First-principles data

[r2SCAN+rVV10] trigonal Pt2Ga2Te5 in P-3m1, #164: volume = 27.0 Å³ per atom
[HSE06 fit to orders, Monte Carlo] monoclinic Li3YMn2Zr2N6 in Cm, #8, transition: Néel: Néel temperature by the fit to orders in HSE06 = 424 K